SiHI2* -> SiI2* + H* on δ-Ni2Si(100) with Ni termination, in the b < a < c setting; optB88-vdW//rev-vdW-DF2 (remark: not checked against measurements; a bond is so stretched that an adsorbate may be little more than its pieces); ΔE of reaction with adsorbates at infinite separation 0.00 eV